Within HSE06 on r2SCAN geometries, the recoil ejection of Si(OH)2 from the surface of amorphous SiO2 with 2.1 OSiMe3 and 2.1 OH per nm² (kick along the outward normal to the group Si(OH)2 as a whole, which has 2 Si-O bonds to the surface and whose Si lies 4.83 Å below the highest atom, 1.45 nm² cell at 0 K) (remark: not checked against measurements; a learned potential made the glass) is found to have a frozen-atom removal energy (to take neutral Si(OH)2 far away with every atom frozen) of 10.55 eV.
Within HSE06 on r2SCAN geometries, the recoil ejection of ZnF from the surface of a-InGaZnO4 with each replaced O exchanged for 2 F, 7.7 per nm², starting from the bare surface (kick along the outward normal to the group ZnF as a whole with ligands that it shared with its neighbours, which has 1 Zn-O, 3 Zn-F and 1 F-Ga bonds to the surface and whose Zn lies 1.01 Å below the highest atom, 1.16 nm² cell at 0 K) (remark: not checked against measurements; a learned potential made the glass) is found to have a frozen-atom removal energy (to take neutral ZnF far away with every atom frozen) of 8.65 eV.
Within RPBE on r2SCAN geometries, the recoil ejection of SiH from the surface of initially bare Si(111), with adatoms and rest atoms (2×2), then modified (added H: 2.6 per nm²) (kick along the outward normal to the group SiH as a whole, which has 3 Si-Si bonds to the surface and whose Si lies 2.86 Å below the highest atom, 1.54 nm² cell at 0 K) (remark: the same calculation in r2SCAN missed its lab check on differences between elements' cohesive energies) is found to have a frozen-atom removal energy (to take neutral SiH far away with every atom frozen) of 6.21 eV.
The recoil ejection of N from the surface of initially clean Mo(100) with 10.1 N atoms added per nm² (kick along the outward normal to the N atom, which has 5 N-Mo bonds to the surface and is outermost, 0.79 nm² cell at 0 K) was studied in RPBE on r2SCAN geometries (remark: the same calculation in r2SCAN missed its lab check on differences between elements' cohesive energies), where its frozen-atom removal energy (to take neutral N far away with every atom frozen) equals 7.03 eV.
The recoil ejection of HfCl4 from the surface of m-HfO2(001), bare and reconstructed, then with O replaced by 2 Cl at 5.7 per nm² (kick along the outward normal to the group HfCl4 as a whole with ligands that it shared with its neighbours, which has 1 Hf-O and 2 Cl-Hf bonds to the surface and whose Hf lies 1.98 Å below the highest atom, 1.06 nm² cell at 0 K) was studied in r2SCAN (remark: not checked against measurements), where its frozen-atom removal energy (to take neutral HfCl4 far away with every atom frozen) equals 4.13 eV.
The recoil ejection of Al from the surface of initially clean Al(111) with 14.5 O atoms added per nm² (kick along the outward normal to the Al atom, which has 9 Al-Al and 3 Al-O bonds to the surface and lies 0.72 Å below the highest atom, 0.83 nm² cell at 0 K) was studied in r2SCAN (remark: this method missed its lab check on differences between elements' cohesive energies), where its frozen-atom removal energy (to take neutral Al far away with every atom frozen) equals 8.06 eV.
Within r2SCAN+rVV10 on r2SCAN geometries, the recoil ejection of O from the surface of rearranged form of amorphous Al2O3 with F (kick along the outward normal to the O atom, which has 3 O-Al bonds to the surface and lies 1.41 Å below the highest atom, 1.11 nm² cell at 0 K) (remark: not checked against measurements; a learned potential made the glass) is found to have a frozen-atom removal energy (to take neutral O far away with every atom frozen) of 10.06 eV.
The recoil ejection of AlF from the surface of AlN(0001), with three F for every four top Al atoms (kick along the outward normal to the group AlF as a whole with ligands that it shared with its neighbours, which has 3 Al-N, 1 Al-F and 1 F-Al bonds to the surface and whose Al lies 1.69 Å below the highest atom, 1.00 nm² cell at 0 K) was studied in PBEsol on r2SCAN geometries (remark: not checked against measurements), where its frozen-atom removal energy (to take neutral AlF far away with every atom frozen) equals 11.54 eV.
The recoil ejection of Mo from the surface of single-layer MoS2 in which S has been replaced by F at a density of 1.4 per square nanometre (kick along the outward normal to the Mo atom, which has 5 Mo-S and 1 Mo-F bonds to the surface and lies 1.58 Å below the highest atom, 1.40 nm² cell at 0 K) was studied in r2SCAN (remark: not checked against measurements), where its frozen-atom removal energy (to take neutral Mo far away with every atom frozen) equals 11.69 eV.
Within PBEsol on r2SCAN geometries, the recoil ejection of H from the surface of clean Ge(100)-p(2×2) (buckled dimers) + 0.8 HF/nm² (kick along the outward normal to the H atom, which has 1 H-Ge bond to the surface and lies 0.14 Å below the highest atom, 1.28 nm² cell at 0 K) (remark: the same calculation in r2SCAN missed its lab check on differences between elements' cohesive energies) is found to have a frozen-atom removal energy (to take neutral H far away with every atom frozen) of 3.09 eV.
Within PBEsol on r2SCAN geometries, the recoil ejection of GeCl from the surface of Si0.5Ge0.5(100) (2×1), H-capped on every dimer atom, with 4.9 nm⁻² of the H exchanged for Cl (kick along the outward normal to the group GeCl as a whole, which has 2 Ge-Ge and 1 Ge-Si bonds to the surface and whose Ge lies 2.06 Å below the highest atom, 1.22 nm² cell at 0 K) (remark: not checked against measurements) is found to have a frozen-atom removal energy (to take neutral GeCl far away with every atom frozen) of 5.02 eV.